Calculations on Sc3GaC (space group Pm-3m) with PBEsol yield a longitudinal speed of sound in a polycrystal of 7.458 km/s, a transverse speed of sound in a polycrystal of 4.702 km/s and an elastic Debye temperature of 594.7 K. Calculations on CoPd (space group R-3m) with WC yield a density of states within about 0.2 eV of the Fermi level of 1.102 states/eV per atom, a mean Fermi velocity of 3.522 10⁵ m/s, a spin polarisation near the Fermi level of -74.44 % and a largest spin moment on one atom of 1.927 μB. Experiment gives CoPd (phase not stated) an ordered moment of 1.97 μB (for Co, neutron diffraction).